{"formula": "reaction Ta((CH3)3CN)(N(CH3)2)3(NH)* → Ta((CH3)3CN)(N(CH3)2)3* + NH* on N-terminated ε-TaN(10-11)", "xc": "rev-vdW-DF2", "remark": "the saddle has no imaginary mode on a rigid slab; the barrier may be too low, as DFT didn't follow the whole path", "d(Ta–N) at the transition state for the bond being cleaved [Å]": 3.43, "net QTAIM charge on the adsorbate in the transition state [e]": -1.16, "zero-point vibrational energy correction to the forward reaction barrier [eV]": 0.00}